Simulation summary

unsupported 6-cation-layer ZrO2 (001) slab cleaved from the antipolar Pbca phase, +3% biaxially strained bare slab, indexed to a 10.1 × 5.3 × 5.1 Å cell by r²SCAN+rVV10 (remark: not checked against measurements) → bulk stress σxx at the same strain (x along the 5.42 Å in-plane cell edge, tension positive) 13.83 GPa, yy component of the bulk stress tensor at equal strain (x along the 5.42 Å cell vector, z along the film normal, positive for tension) 12.66 GPa, magnitude of σxy in the identically strained bulk (x along the 5.42 Å cell edge, y in-plane) 0.02 GPa, σ_surf along the 5.42 Å cell vector (tension-positive convention) -3.58 N/m, diagonal component of the surface stress tensor perpendicular to the 5.42 Å lattice vector (tension taken as positive) -3.78 N/m, absolute value of the shear surface stress τxy with x parallel to the 5.42 Å lattice vector 0.04 N/m